First-principles data

Crystal, Theory, Remark, Q ∥ [1-210] (incl. any defect formation) [eV], Q ∥ [10-1-4] (incl. any defect formation) [eV], Change in diffusion activation energy from bulk to boundary (direction of lowest activation energy) [eV], "Minimum Q_gb plus segregation energy, relative to lattice diffusion [eV]"
Ti diffusion along the (20-21)[1-210] symmetric tilt grain boundary in hcp Ru, r2SCAN meta-GGA, this method missed its lab check, 3.13, 4.51, -1.93, -2.42